Simulation summary

- isolated neutral Ni–Tc atom pair, lowest electronic state found, classical scattering by the repulsive part of the potential, by centre-of-mass energy: scalar-relativistic ωB97M-V (remark: not checked against measurements) momentum transfer cross-section σ_mt at a collision energy of 100 eV 3.72 Å², momentum transfer cross-section σ_mt at a collision energy of 300 eV 2.40 Å², momentum transfer cross-section σ_mt at a collision energy of 1000 eV 1.37 Å², momentum transfer cross-section σ_mt at a collision energy of 3000 eV 0.745 Å²
- fluorinated β-Ga2O3 (010) surface with an F coverage of 11.6 nm⁻², reaction Ga* + 3 F* + CH3CN(g) → Ga vacancy + GaF3(CH3CN)(g) at a top Ga atom (originally bonded to 3 F and 2 O), 1.37 nm² cell: RPBE//r2SCAN+rVV10 (remark: not checked against measurements; the surface is metastable, as it has a lower form) net reaction energy per atom removed 1.34 eV